monoclinic hafnia, O-site As (AsO), threefold O site, charge +5, As relaxed off the site, like an interstitial beside a vacancy by DFT (PBEsol) → interatomic distance between As and the 5th nearest of the oxygen atoms neighboring it or its starting position 3.27 angstrom, stretching constant k(As–O) for the 5th nearest O among atoms neighboring As or its starting site -0.6 eV/Å², interatomic distance between As and the 6th nearest of the oxygen atoms neighboring it or its starting position 3.34 angstrom, stretching constant k(As–O) for the 6th nearest O among atoms neighboring As or its starting site 0.0 eV/Å², distance r(As–Hf) to the 3rd nearest of the Hf atoms adjacent to As or to its site before relaxation 3.62 angstrom, k_stretch(As–Hf) for the 3rd closest Hf to As among those adjacent to it or to its initial site 1.2 eV/Å²